With rev-vdW-DF2//r²SCAN+rVV10, we obtain for the reaction C6H6N* + H2 → aniline + H* at a full inhibitor layer of aniline (bound by aniline → C6H6N* + ½ H2; 5.4 per nm²) on clean copper (111) surface (1.48 nm² cell) (remark: r2SCAN+rVV10 missed its lab check on layers' densities and losses; a higher saddle may lie on the way) a transition-state energy relative to the separated reactants of 0.59 eV and a largest barrier from a minimum on the path itself of 0.39 eV.

With HSE, we obtain for a P-on-In substitution in zinc indium gallium oxide ZnInGaO4 (No. 160) (with the pure elements as reservoirs) (remark: not checked against measurements) a defect formation energy at mid-gap of -0.67 eV, a favored charge state for the Fermi level at the gap center of 2 e and an E_form at the VBM (q = +2) of -3.71 eV.

Calculations on As on B's site in zinc-blende BP (F-43m) (neutral) with r²SCAN + T-matrix and Boltzmann transport (remark: this method missed its lab check; rough, as its electronic state depends on the k-points) yield a defect concentration for a 10% reduction in lattice thermal conductivity at 300 K of 1.2e+18 cm⁻³ and a defect concentration for a 50% reduction in lattice thermal conductivity at 300 K of 2.6e+19 cm⁻³.

With r²SCAN+rVV10, we obtain for a single nickel adatom on a bare GaAs(110) surface (including any reaction with the surface) (remark: this method missed its lab check; an atom lies within the surface; it reacts with the surface, and a lower structure may well be missing) an adsorption energy relative to the isolated gas-phase atom (positive = exothermic) of 3.72 eV.

Calculations on NH2NH(ads) → NHNH(ads) + H(ads) on Ru(0001) at an O precoverage of 11.8 nm⁻² (1.02 nm² cell) with rev-vdW-DF2 (remark: this method missed its lab check on clean surfaces' barriers) yield an activation barrier relative to the adsorbed reactant of 1.63 eV, an E_a of the reverse step, with the products adsorbed apart as the reference of 0.64 eV and a coverage-induced shift of the transition-state energy from its clean-surface value, both relative to the gas phase of 1.05 eV.

Calculations on (cyclopentadienyl)tris(dimethylamido)hafnium adsorbed on a full inhibitor layer of butylphosphonic acid (bound by BuPO3H2 → PC4H10O3* + ½ H2; 5.4 per nm²), less one molecule per cell, on clean tungsten (110) surface (1.48 nm² cell) with r²SCAN+rVV10 (remark: not checked against measurements; the reference layer relaxed to a lower form) yield a non-dissociative adsorption energy (negative if bound) of -0.63 eV.

With harmonic transition-state theory on r²SCAN+rVV10//rev-vdW-DF2, we obtain for decomposition of adsorbed CH2C to adsorbed CH2 and adsorbed atomic carbon on Al-terminated RuAl(100) (remark: the same calculation in rev-vdW-DF2 missed its lab check on barriers) a log10 of the forward rate constant in s⁻¹ at 200 °C of -6.9, a log10 of the forward rate constant in s⁻¹ at 300 °C of -3.4, a log10 of the forward rate constant in s⁻¹ at 400 °C of -1.0 and a log₁₀(k_−1/s⁻¹), reverse step, per site with θ = 1 for each reacting adsorbate, T = 300 °C of 3.2.

Calculations on the complex formed by a substitutional Au atom and a substitutional N atom in Si (charge 0, C3v symmetry, local vibrational mode: the only one, 2-fold degenerate) with r²SCAN (remark: the ground state's spin is unsure; another spin is lower in r2SCAN) yield a ν_harm(¹⁵N) − ν_harm(¹⁴N) for isotopic substitution of the defect N of -16.9 cm^-1.

Calculations on Ir/Ir(111), single adatom at a B-type step with alternating Ir and Ru edge atoms with transition-state theory on PBEsol (remark: the same calculation in r2SCAN+rVV10 missed its lab check on barriers; the added element's arrangement is assumed) yield a k_hop,down per path (T = 25 °C) of 640000 s⁻¹, a k_hop,down per path (T = 100 °C) of 1.2e+07 s⁻¹, a k_hop,down per path (T = 250 °C) of 3.6e+08 s⁻¹ and a k_hop,down per path (T = 400 °C) of 2.4e+09 s⁻¹.

Calculations on gaseous Co(EtCp)H (name: (ethylcyclopentadienyl)hydridocobalt) with B2GP-PLYP-D3(BJ)//ωB97X-D3(BJ) (remark: not checked against measurements) yield a vertical ionization energy of 8.23 eV, an IP_ad (cation rearranges during geometry optimization) of 6.92 eV, an electron affinity at the fixed neutral geometry of 1.22 eV, an electron affinity (adiabatic) of 1.41 eV and a vertical detachment energy (VDE) of the anion of 1.41 eV.

With r²SCAN ΔSCF, we obtain for an O atom (of a hydroxyl; neighbours Zn at 2.03 Å (which has 5 O), In at 2.15 Å (5 O), In at 2.30 Å (6 O); H at 0.966 Å; 0.97 Å from the defect) at an O vacancy holding two H (charge +2; as one H on metal and a hydroxyl; the missing O was bonded to 4 In and 1 Zn; nearest metals Zn at 2.0 Å, In at 2.3 Å, In at 2.6 Å, In at 2.7 Å and In at 2.8 Å) in amorphous In-Zn oxide (In:Zn = 5:1) (remark: a learned potential made the glass; without the cell's charged background, about 0.2 eV higher per unit of positive charge) an O 1s XPS binding energy shift vs. the mean over O atoms in the defect-free film of 1.85 eV.

Calculations on a C-on-O substitution in α-quartz SiO2 (No. 154) (charge 0, spin 1, about C1 symmetry) with DD-PBE0 on HSE06 geometries (remark: such values missed their lab check; not corrected for spin contamination) yield an electron spin dipole-dipole part of the fine-structure parameter D of 24168 MHz and an unsigned ZFS E value (electron spin dipolar term only) of 231 MHz.

With r²SCAN-D4//PBE0-D3(BJ), we obtain for the gas-phase reaction YI3 + NH3 → YI2(NH2) + HI (remark: not checked against measurements) a reaction enthalpy change, ΔH_rxn (298 K) of 97.4 kJ mol⁻¹.

Calculations on the gas-phase oxidative addition IrCp(CO) + SiH2Cl2 → Ir(SiH2Cl)CpCl(CO) with ωB97X-D3(BJ) yield a q(Ir) (Hirshfeld, product) of 0.12 e.

Calculations on a surface Mo atom (bonded to 10 Mo, and to 2 C of the adsorbate; 0.2 Å above the adsorbate-free surface's top heavy atom; one of 2 alike) beside intact adsorbed MgCp2 on adsorbate-free Mo(110) (coverage 0.89 per nm²) with r²SCAN+rVV10 (remark: partly dissociated, with a bond stretched by over 18%) yield a shortest Mo–Mo bond length of 2.67 Å, a longest Mo–Mo bond length of 3.22 Å, a shortest surface–adsorbate Mo–C distance of 2.31 Å and a length of the longest molybdenum–carbon bond to the adsorbed species of 2.53 Å.

Calculations on a Ru-on-C substitution in 3C-SiC (No. 216) with r²SCAN yield a QTAIM charge of the Ru atom with the defect in the +2 charge state of -1.06 e and a QTAIM charge of the Ru atom with the defect in the 0 charge state of -2.25 e.

With LAK on r²SCAN geometries, we obtain for an O atom (bonded to 4 In; 3.71 Å from the defect) at an O vacancy holding one H (charge +1; as H on metal; the missing O was bonded to 2 In and 2 Zn; nearest metals Zn at 1.8 Å, Zn at 1.9 Å, In at 2.0 Å, In at 2.6 Å and In at 3.7 Å) in In-Ga-Zn oxide (amorphous, 4:2:3 metal atomic ratio) (remark: such values missed their lab check; a learned potential made the glass) a ¹⁷O quadrupole coupling constant (C_Q) of 2.91 MHz.

Calculations on the complex formed by an As-on-Ge substitution and H at an interstitial site in tetragonal GeO2 (charge 0, atom: As with 6 O at 1.86 to 2.31 Å, part of the defect) with r²SCAN yield a net Bader charge on As in the ground state of 1.91 e.

Calculations on substitutional Al on an In site with added H near the amorphous HfO2/amorphous In2O3 interface (0.3 Å into the amorphous In2O3 from interface 1) with HSE (remark: one site in one model; not checked against measurements) yield an energy change on passivation, atoms exchanged with H2 molecules, Fermi level at midgap of amorphous In2O3 (negative if exothermic) of -2.16 eV.

With ωB97M-V//ωB97X-D3(BJ), we obtain for gaseous NiCp(OH) (name: (cyclopentadienyl)(hydroxo)nickel) (remark: not checked against measurements; the double hybrid and the other functionals disagree) an electron affinity at the fixed neutral geometry of 0.66 eV, an electron affinity (adiabatic) of 1.06 eV and a vertical detachment energy (VDE) of the anion of 1.71 eV.

Calculations on the gas-phase dissociation Htfac → CH3C(O)CHCCF3 + OH (parent molecule: trifluoroacetylacetone (enol)) with PBE0-D3(BJ)//ωB97X-D3(BJ) (remark: not checked against measurements) yield a BDE(0 K) of 5.13 eV.

With LAK + Boltzmann transport with a constant mean free path, we obtain for T2-phase Ta5GeB2 (r2SCAN structure) (remark: not checked against measurements) a three-axis average of the transverse orbital MR at a field-mean free path product of 100 T nm of 2.1 %, a three-axis average of the transverse orbital MR at a field-mean free path product of 1000 T nm of 58 %, an orbital Δρ/ρ (B ∥ I, three-axis average, Bℓ = 100 T nm) of 0.68 % and an orbital Δρ/ρ (B ∥ I, three-axis average, Bℓ = 1000 T nm) of 10 %.

With LDA, we obtain for (Al, F) co-doped rutile TiO2 with 1 Al replacing Ti and 1 F replacing O in 8 formula units (lowest arrangement found, (101) film clamped to the lattice of RuO2, space group P1, the ideal rutile cell's axes) (remark: not checked against measurements; for one orientation of the dopants; undoped rutile TiO2 comes out much too soft; includes local shifts around the defects) a mean Ti polar displacement ⟨u_a⟩ of 0.006 Å, an average b-axis polar displacement of titanium atoms of 0.008 Å, a mean polar off-centring of titanium along the c axis of 0.049 Å and a polarization P from ionic displacements and formal charges of 8.5 μC/cm².

With LAK ΔSCF on r²SCAN geometries, we obtain for a Ga atom (with a share of the trapped electrons; neighbours O at 1.90, 1.98, 2.03 and 2.18 Å; nearest metal Ga at 2.53 Å; 1.55 Å from the defect) at an O vacancy holding one H (charge -1; as H on metal; the missing O was bonded to 3 Ga; nearest metals Ga at 1.4 Å, Ga at 1.6 Å, Ga at 2.2 Å, Ga at 3.4 Å and Zn at 3.4 Å) in a-GaZnO (Ga:Zn = 2:1) (remark: not checked against measurements; a learned potential made the glass; metals trap two of the electrons, and in HSE06 such forms are almost never as stable as charge +1; without the cell's charged background, about 0.2 eV higher per unit of positive charge) a Ga 2p XPS binding energy shift vs. the mean over Ga atoms in the defect-free film of -0.41 eV.

Calculations on orthorhombic PtF6 with r²SCAN+rVV10//rev-vdW-DF2 (remark: not checked against measurements; open d shells are described poorly without a U) yield a Δ_fG at T = 200 °C, harmonic, referenced to Pt(s) + F2(g) at p(F2) = 1 bar of -0.918 eV/atom, a Δ_fG at T = 300 °C, harmonic, referenced to Pt(s) + F2(g) at p(F2) = 1 bar of -0.855 eV/atom and a Δ_fG at T = 400 °C, harmonic, referenced to Pt(s) + F2(g) at p(F2) = 1 bar of -0.792 eV/atom.

With B3LYP-D4/C-PCM, we obtain for the third intermediate in the aqueous cleavage of the Si-O bond of SiF2-O in the ring SiF2O(SiH2O)4 (a cluster model of SiO2) by water (3 further explicit waters, in pure water, associative path; at this point: adduct) a Si–O_LG distance (LG: leaving group) of 1.884 Å.

Calculations on the aqueous reaction HF + SiCl(OH)(OSiH3)2 → HCl + SiF(OH)(OSiH3)2 (undissociated molecules at 1 mol/L in pure water, no explicit solvent) with ωB97M-V/C-PCM//B3LYP-D4 (remark: checked against only a few measurements) yield a Gibbs free energy of reaction at 25 °C of -47.2 kJ mol⁻¹.

With r²SCAN+rVV10, we obtain for polar orthorhombic (Pca21) HfO2 with Gd on 6.25% of the cation sites, Sc on 6.25% of the cation sites and compensating vacancies on 3.12% of the O sites (stress-free, one quasi-random Hf28Gd2Sc2O62 cell, lowest unconstrained path found for polarization reversal in 32 formula units) (remark: 4f levels left out) a transition-state volume per cation of 33.33 Å³ and a calculated band gap (at the transition state) of 4.75 eV.

Calculations on a Pt-on-Si substitution in titanium silicide TiSi (No. 62) with PBEsol + defect scattering theory (remark: not checked against measurements; only the initial slope, as a whole at.% may add far less) yield an isotropic average of the dilute-limit defect resistivity per at.% of 118 μΩ cm per at.%.

With HSE06 ΔSCF on r²SCAN+rVV10 geometries, we obtain for fluorinated α-Al2O3(0001), with 15.3 bridging F per nm² (remark: its lab check passed, but had no case like this; its calibration, in a metal, may not carry over) a BE(Al 2p3/2) relative to E_vac for interior atoms ~3 Å beneath the surface (single-line experimental calibration) of 81.37 eV.

Calculations on MgCu2-type Mo2Hf with RPBE yield a unit cell dimension a of 7.6147 Å. In the lab, Mo2Hf (Fd-3m) shows a = 7.555 Å (η, MgCu2 type).

With r²SCAN+rVV10, we obtain for tetragonal (P42/nmc) Hf0.5Zr0.5O2:La with La at a cation-site fraction of 6.25% and compensating V_O at an O-site fraction of 1.56% (clamped to the polar phase's (111) plane at -1% biaxial strain, in its own lowest orientation, one quasi-random Hf15Zr15La2O63 cell) (remark: the tetragonal cell is distorted, and is tetragonal only on average) a ⟨Z*⟩ of La of 4.28 e, a ⟨Z*⟩ of Hf of 5.26 e, a ⟨Z*⟩ of Zr of 5.34 e and a ⟨Z*⟩ of O of -2.66 e.